DFT results

1. tetragonal ordered Zr₂Ge₀.₅Si₀.₅ (I422): r²SCAN ρ_0λ along c 11.52 10⁻¹⁶ Ω m²
2. La3In2Al (P-3m1): r²SCAN ρ_0λ along c 33.01 10⁻¹⁶ Ω m²
3. tetragonal Mg₂LaCu₂ (I4/mmm), on the lattice of Mg2LaPt2: r²SCAN ρ_0λ along c 10.68 10⁻¹⁶ Ω m²
4. trigonal Pt₂In₂Sn (P-3m1): GGA-PBEsol ρ_0λ along c 41.72 10⁻¹⁶ Ω m²
5. trigonal Ta₃VN₂ (P3m1): r²SCAN ρ_0λ along c 9.380 10⁻¹⁶ Ω m²
6. tetragonal AgLaZnIn₂ (I4mm): r²SCAN ρ_0λ along c 17.56 10⁻¹⁶ Ω m²
7. Lu3Zn2Ga (P4/mmm), on the lattice of Y3Zn2Ga: r²SCAN ρ_0λ along c 15.64 10⁻¹⁶ Ω m²
8. tetragonal Zr₂AgAl (I4/mmm): r²SCAN (remark: doubtful) ρ_0λ along c 17.21 10⁻¹⁶ Ω m²
9. trigonal YPd₂As₂ (P-3m1), on the lattice of YCu2As2: r²SCAN ρ_0λ along c 12.56 10⁻¹⁶ Ω m²
10. tetragonal Sr₂MgCu (P4mm), on the lattice of Sr2MgAg: GGA-PBEsol ρ_0λ along c 17.33 10⁻¹⁶ Ω m²
11. Mg2Y3Al (P-3m1), on the lattice of Mg2Y3In: r²SCAN ρ_0λ along c 18.18 10⁻¹⁶ Ω m²
12. tetragonal TiPtCu (P4/nmm): r²SCAN ρ_0λ along c 23.58 10⁻¹⁶ Ω m²
13. hexagonal CaAg₃B (P-6m2): r²SCAN ρ_0λ along c 8.127 10⁻¹⁶ Ω m²
14. rhombohedral BaScSe₂ (R-3m): GGA-PBEsol (remark: doubtful) ρ_0λ along c 19.95 10⁻¹⁶ Ω m²
15. tetragonal Ag₂Zr₂Zn (I4/mmm): GGA-PBEsol ρ_0λ along c 13.21 10⁻¹⁶ Ω m²
16. trigonal CTiV (P3m1), 1 + 1 superlattice: r²SCAN ρ_0λ along c 7.821 10⁻¹⁶ Ω m²